First-principles data

r2SCAN run on La2RhZn (space group P21/m), neutral vacant lanthanum site finished: change of the net moment by a vacancy = 0.00 μB
r2SCAN run on ScRh4In3 (space group I4/mmm) finished: volume = 16.4 Å³ per atom
HSE06 run on CePa2O7 (space group R-3m) finished: calculated least direct gap = 3.23 eV, density = 8.92 g/cm³, energy above competing phases = 0 meV/atom
r2SCAN run on KMg5Sn2 (space group R-3m) finished: density = 3.00 g/cm³, energy above competing phases = 56 meV/atom, cohesive energy = 2.14 eV/atom, states at Fermi level = 0.35 per eV per atom
r2SCAN run on Pb16Ti15TcO48 (space group I4mm) finished: shear modulus = 45 GPa, Young's modulus = 114 GPa
r2SCAN+rVV10 run on RbK3(SeO3)2 (space group P-3) finished: bulk modulus = 30 GPa
the study of doping limits (r2SCAN, against HSE06's band edges) run on Mg2GeO4 (space group Fd-3m) finished: n-type doping limit below the conduction-band bottom = 0.15 eV, p-type doping limit above the valence-band top = 1.40 eV
r2SCAN+rVV10, against HSE06's band edges run on Ag2SnSe3 (space group Cc), interstitial nitrogen atom finished: defect's donor level, below the conduction-band bottom = 0.31 eV, defect's acceptor level, above the valence-band top = 0.40 eV, defect's deepest level, from the nearer band edge = 0.31 eV
HSE06 run on Nd2MnGaO6 (space group P21/c) (remark: 4f levels left out) finished: calculated band gap = 2.74 eV
derived from a search for surface states (r2SCAN) run on Ga2Si2O7 (space group P21/c) finished: share of the crystal's semilocal gap that the face keeps = 84 %
r2SCAN run on Mn3Al2Ge (space group Cmmm), (010) surface plane finished: surface energy = 1.23 J/m²
r2SCAN+rVV10 run on SrSCl (space group Immm) finished: density = 3.17 g/cm³, energy above competing phases = 18 meV/atom, cohesive energy = 4.39 eV/atom
r2SCAN+rVV10 run on ZnP2 (space group C2/c) finished: formation energy = -0.29 eV per atom [experiment: ZnP2 (phase not stated): formation enthalpy -101.7 kJ/mol (298 K, relative to white phosphorus)]
BEEF-vdW, on RPBE's structures run on L12 Zr3Al, (100) surface plane finished: adsorption energy of H by BEEF-vdW = -0.93 eV
r2SCAN+rVV10 run on CdBeSe2 (space group P-4m2), (111) surface plane finished: surface energy = 0.63 J/m²
r2SCAN+D4 run on alpha-Hg2MoO4 finished: exfoliation energy = 36.87 meV/Å²
r2SCAN run on CsCu3S2 (space group C2/m), (20-1) surface plane finished: surface energy = 0.32 J/m²
RPBE run on CaSmGa (space group P63/mmc), (11-24) surface finished: adsorption energy of N by RPBE = -1.79 eV
band alignment in G0W0 (on r2SCAN's bands) run on scheelite HfGeO4, (001) surface plane finished: ionisation energy by G0W0 = 9.38 eV, electron affinity by G0W0 = 2.47 eV
r2SCAN+U run on TiV2O4 (space group Cmmm) finished: bulk modulus = 127 GPa
rev-vdW-DF2 run on Ta5Se2 (space group I4/mmm) finished: formation energy = -0.39 eV per atom
r2SCAN run on Sr6In2N (space group Fm-3m) finished: bulk modulus = 26 GPa
r2SCAN+rVV10 run on Sc5O6 (space group C2/m), (131) surface plane finished: surface energy = 1.34 J/m²
an optimally tuned hybrid (PBE-based) run on BaCu2SnSe4 (space group Ama2) finished: tuned share of exact exchange at short range = 31.9 %, spread of the Wannier function that it's tuned on = 2.67 Å²
DD-r2SCANH with spin-orbit coupling run on Ba5OS4 (space group I4) finished: calculated band gap = 3.99 eV
HSE06, as a correction to r2SCAN+rVV10 run on CdZn2Se3 (space group Cc), (010) surface plane finished: ionisation energy by HSE06 at the most stable face = 6.24 eV, electron affinity by HSE06 = 4.11 eV
the study of adsorption in the RPA (on RPBE's orbitals and structures) run on Tm2Ni2Pb (space group Cmmm), (010) surface finished: energy of CO on one atom less that at its best other site, in the RPA = 0.33 eV
r2SCAN run on Sc2TiAs2 (space group P4/nmm), NSP calculation finished: volume = 19.1 Å³ per atom
r2SCANh run on Sr24W7MoO48 (space group P-1) finished: net magnetic moment = 0.00 μB per atom
r2SCAN+rVV10 run on Ga4AsP3 (space group Amm2) finished: bulk modulus = 86 GPa
G0W0 from r2SCAN run on Mg2Ga2Se3S2 (space group P-3m1), start: r²SCAN finished: least direct gap by G0W0 from r2SCAN = 2.20 eV, excess of the least direct gap over the band gap by G0W0 from r2SCAN = 0.00 eV
r2SCAN+rVV10 run on CsCd4As3 (space group P4/mmm) finished: calculated band gap = 0.61 eV